PW91 run on orthorhombic LaBi₂ (Cmce), keeping the YBi₂ lattice finished: density of states N(E) averaged over approximately E_F ± 0.4 eV = 0.439 states/eV per atom
PBE run on WMoS₂Se₂, nanosheet, biaxial in-plane strain ε = +1.5% finished: strain energy = 5.901 meV per atom, mean normal membrane stress (tension positive) = 2.152 N/m
r2SCAN run on cubic Cr₃GaO (Pm3̄m), at 15 GPa finished: minimum optical phonon frequency ω_min at the Γ point (imaginary modes negative) = -94.20 cm^-1
LDA run on tetragonal TlCu₄Se₃ (P4/mmm), -2% strain applied along the [001] axis finished: theoretical band gap = 0.00 eV
PBE run on orthorhombic SnTeO₅ (Pnma) finished: minimum optical phonon frequency ω_min at the Γ point (imaginary modes negative) = -163.4 cm^-1
TPSS run on LiLa2RuO6 (P21/c), -1.5% biaxial strain in the (010) plane finished: conduction-band effective mass = 1.53 mₑ
PBEsol run on hexagonal PdCoSi (P6̄2m) finished: magnetic moment = 0.15 μ_B/atom
GW (G0W0 from PBEsol) run on GaP finished: theoretical min. direct gap = 2.998 eV; vs expt.: smallest direct gap = 2.74 eV (gap at the Γ point)